First-principles data

| Formula | Space group | Case | Theory | Remark | Result |
|---|---|---|---|---|---|
| AlHf3N(130) surface | #63 | - | DFT (r2SCAN) | on (130), next to Hf | ΔE‡_diss(H2*, r²SCAN) 0.06 eV; transition-state (TS) energy for H2 splitting at the r2SCAN level -0.48 eV |
| CuBa2O3(001) surface | #71 | - | DFT (r2SCAN) | on (001), nearest to Ba and O | ΔE‡_diss(H2*, r²SCAN) 0.18 eV; transition-state (TS) energy for H2 splitting at the r2SCAN level 0.07 eV |
| orthorhombic distrontium germanide(001) surface | - | - | DFT (r2SCAN) | on (001), nearest to Sr | ΔE‡_diss(H2*, r²SCAN) 0.10 eV; dissociative adsorption barrier of gas-phase H2 (r2SCAN) 0.04 eV; transition-state (TS) energy for H2 splitting at the r2SCAN level 0.04 eV |
| Cu2CaO3(110) surface | #59 | - | DFT (r2SCAN) | on (110), next to Cu and O | ΔE‡_diss(H2*, r²SCAN) 0.59 eV; dissociative adsorption barrier of gas-phase H2 (r2SCAN) 0.457 eV; transition-state (TS) energy for H2 splitting at the r2SCAN level 0.46 eV |
| ZrHfP(101) surface | #62 | - | DFT (r2SCAN) | on (101), next to Zr | ΔE‡_diss(H2*, r²SCAN) 0.06 eV; transition-state (TS) energy for H2 splitting at the r2SCAN level -0.35 eV |
| inverse perovskite InTi3N(100) surface | - | - | DFT (r2SCAN) | on the Ti2N side of (100), next to Ti | ΔE‡_diss(H2*, r²SCAN) 0.26 eV; r²SCAN co-adsorption energy of adjacent H2 fragments -1.42 eV; transition-state (TS) energy for H2 splitting at the r2SCAN level -0.11 eV |
| Ca5Ge3(112) surface | #140 | - | DFT (r2SCAN) | on (112), next to Ca and Ge | ΔE‡_diss(H2*, r²SCAN) 0.03 eV; r²SCAN co-adsorption energy of adjacent H2 fragments -0.86 eV; transition-state (TS) energy for H2 splitting at the r2SCAN level -0.11 eV |
| Zr4AlN2 | Cmcm | (130) surface | DFT (r2SCAN) | on (130), next to Zr | ΔE‡_diss(H2*, r²SCAN) 0.03 eV; transition-state (TS) energy for H2 splitting at the r2SCAN level -0.42 eV |
| ZnBaGe(10-12) surface | #194 | - | DFT (r2SCAN) | on (10−12), next to Ba and Zn | ΔE‡_diss(H2*, r²SCAN) 0.17 eV; dissociative adsorption barrier of gas-phase H2 (r2SCAN) 0.045 eV; r²SCAN co-adsorption energy of adjacent H2 fragments -0.94 eV; transition-state (TS) energy for H2 splitting at the r2SCAN level 0.04 eV |
| Sc5O6 | C2/m | (131) surface | DFT (r2SCAN) | on (131), next to Sc | ΔE‡_diss(H2*, r²SCAN) 0.02 eV; r²SCAN co-adsorption energy of adjacent H2 fragments -1.32 eV; transition-state (TS) energy for H2 splitting at the r2SCAN level -0.08 eV |
| In9Ni2Rb(20-21) surface | #191 | - | DFT (r2SCAN) | on (20−21), next to Ni | ΔE‡_diss(H2*, r²SCAN) 0.19 eV; r²SCAN co-adsorption energy of adjacent H2 fragments -0.18 eV; transition-state (TS) energy for H2 splitting at the r2SCAN level -0.04 eV |
| NbGe(210) surface | #62 | - | DFT (r2SCAN) | on (210), next to Nb | ΔE‡_diss(H2*, r²SCAN) 0.56 eV; dissociative adsorption barrier of gas-phase H2 (r2SCAN) 0.267 eV; r²SCAN co-adsorption energy of adjacent H2 fragments 0.16 eV; transition-state (TS) energy for H2 splitting at the r2SCAN level 0.27 eV |
| MgCu2SiTe3Se(010) surface | #8 | - | DFT (r2SCAN) | on (010), next to Cu | ΔE‡_diss(H2*, r²SCAN) 0.64 eV; dissociative adsorption barrier of gas-phase H2 (r2SCAN) 0.534 eV; transition-state (TS) energy for H2 splitting at the r2SCAN level 0.53 eV |
| Th2S3 | Pnma | (101) surface | DFT (r2SCAN) | on (101), next to Th | ΔE‡_diss(H2*, r²SCAN) 0.05 eV; r²SCAN co-adsorption energy of adjacent H2 fragments -0.53 eV; transition-state (TS) energy for H2 splitting at the r2SCAN level -0.15 eV |
| wurtzite zinc sulphide(11-20) surface | - | - | DFT (r2SCAN) | on (11−20), next to S and Zn | ΔE‡_diss(H2*, r²SCAN) 1.18 eV; dissociative adsorption barrier of gas-phase H2 (r2SCAN) 1.126 eV; r²SCAN co-adsorption energy of adjacent H2 fragments 0.91 eV; transition-state (TS) energy for H2 splitting at the r2SCAN level 1.13 eV |
| Ti4N5(001) surface | #87 | - | DFT (r2SCAN) | on (001), next to N and Ti | ΔE‡_diss(H2*, r²SCAN) 0.59 eV; dissociative adsorption barrier of gas-phase H2 (r2SCAN) 0.5 eV; r²SCAN co-adsorption energy of adjacent H2 fragments 0.15 eV; transition-state (TS) energy for H2 splitting at the r2SCAN level 0.50 eV |
| GaHf3N(130) surface | #63 | - | DFT (r2SCAN) | on (130), next to Hf | ΔE‡_diss(H2*, r²SCAN) 0.05 eV; transition-state (TS) energy for H2 splitting at the r2SCAN level -0.52 eV |
| Fe8Ga | I4/mmm | (110) surface | DFT (r2SCAN) | on the Fe side of (110), next to Fe | ΔE‡_diss(H2*, r²SCAN) 0.04 eV; r²SCAN co-adsorption energy of adjacent H2 fragments -1.53 eV; transition-state (TS) energy for H2 splitting at the r2SCAN level -0.31 eV |
| Sc2BiO2(001) surface | #139 | - | DFT (r2SCAN) | on (001), next to Bi and Sc | ΔE‡_diss(H2*, r²SCAN) 0.69 eV; dissociative adsorption barrier of gas-phase H2 (r2SCAN) 0.594 eV; transition-state (TS) energy for H2 splitting at the r2SCAN level 0.59 eV |
| YZr2N3 | I4/mmm | (110) surface | DFT (r2SCAN) | on (110), next to N and Zr | ΔE‡_diss(H2*, r²SCAN) 0.39 eV; dissociative adsorption barrier of gas-phase H2 (r2SCAN) 0.294 eV; r²SCAN co-adsorption energy of adjacent H2 fragments -0.15 eV; transition-state (TS) energy for H2 splitting at the r2SCAN level 0.29 eV |
| NaSn3As3 | Pmc21 | (010) surface | DFT (r2SCAN) | on (010), next to Na and Sn | ΔE‡_diss(H2*, r²SCAN) 1.53 eV; dissociative adsorption barrier of gas-phase H2 (r2SCAN) 1.452 eV; transition-state (TS) energy for H2 splitting at the r2SCAN level 1.45 eV |
| InMgAgSe3(010) surface | #8 | - | DFT (r2SCAN) | on (010), next to In and Se | ΔE‡_diss(H2*, r²SCAN) 0.91 eV; dissociative adsorption barrier of gas-phase H2 (r2SCAN) 0.791 eV; r²SCAN co-adsorption energy of adjacent H2 fragments 0.28 eV; transition-state (TS) energy for H2 splitting at the r2SCAN level 0.79 eV |
| Dy3Sb2Se(010) surface | #71 | - | DFT (r2SCAN) | on (010), next to Dy | ΔE‡_diss(H2*, r²SCAN) 1.29 eV; dissociative adsorption barrier of gas-phase H2 (r2SCAN) 1.08 eV; r²SCAN co-adsorption energy of adjacent H2 fragments 0.54 eV; transition-state (TS) energy for H2 splitting at the r2SCAN level 1.08 eV |
| Ti3C2P | P63/mmc | (10-10) surface | DFT (r2SCAN) | on (10−10), next to C and Ti | ΔE‡_diss(H2*, r²SCAN) 0.61 eV; transition-state (TS) energy for H2 splitting at the r2SCAN level 0.46 eV |
| In3ZnCa4(110) surface | #123 | - | DFT (r2SCAN) | on (110), nearest to Ca | ΔE‡_diss(H2*, r²SCAN) 0.10 eV; dissociative adsorption barrier of gas-phase H2 (r2SCAN) 0.039 eV; transition-state (TS) energy for H2 splitting at the r2SCAN level 0.04 eV |
| Li7Mg6 | R-3m | (11-20) surface | DFT (r2SCAN) | on (11−20), next to Li | ΔE‡_diss(H2*, r²SCAN) 0.22 eV; dissociative adsorption barrier of gas-phase H2 (r2SCAN) 0.151 eV; transition-state (TS) energy for H2 splitting at the r2SCAN level 0.15 eV |
| ordered Mg0.5Zn0.5S(112) surface | #115 | - | DFT (r2SCAN) | on (112), next to S and Zn | ΔE‡_diss(H2*, r²SCAN) 1.29 eV; dissociative adsorption barrier of gas-phase H2 (r2SCAN) 1.137 eV; r²SCAN co-adsorption energy of adjacent H2 fragments 0.84 eV; transition-state (TS) energy for H2 splitting at the r2SCAN level 1.14 eV |
| Ba2Ti5O9 | P4/mmm | (001) surface | DFT (r2SCAN) | on the BaO side of (001), next to Ba and O | ΔE‡_diss(H2*, r²SCAN) 0.30 eV; dissociative adsorption barrier of gas-phase H2 (r2SCAN) 0.206 eV; r²SCAN co-adsorption energy of adjacent H2 fragments 0.18 eV; transition-state (TS) energy for H2 splitting at the r2SCAN level 0.21 eV |
| Co5Fe2(401) surface | #12 | - | DFT (r2SCAN) | on (401), next to Co | ΔE‡_diss(H2*, r²SCAN) 0.12 eV; r²SCAN co-adsorption energy of adjacent H2 fragments -0.99 eV; transition-state (TS) energy for H2 splitting at the r2SCAN level -0.09 eV |
| Ta4N5(001) surface | #87 | - | DFT (r2SCAN) | on (001), next to N and Ta | ΔE‡_diss(H2*, r²SCAN) 0.60 eV; dissociative adsorption barrier of gas-phase H2 (r2SCAN) 0.374 eV; r²SCAN co-adsorption energy of adjacent H2 fragments -0.31 eV; transition-state (TS) energy for H2 splitting at the r2SCAN level 0.37 eV |
| FeWB(210) surface | #62 | - | DFT (r2SCAN) | on (210), next to W | ΔE‡_diss(H2*, r²SCAN) 0.18 eV; transition-state (TS) energy for H2 splitting at the r2SCAN level -0.42 eV |
| AlNb3C2(0001) surface | #194 | - | DFT (r2SCAN) | on the Nb side of (0001), next to Nb | ΔE‡_diss(H2*, r²SCAN) 0.06 eV; transition-state (TS) energy for H2 splitting at the r2SCAN level -0.60 eV; r²SCAN co-adsorption energy of adjacent H2 fragments -2.07 eV |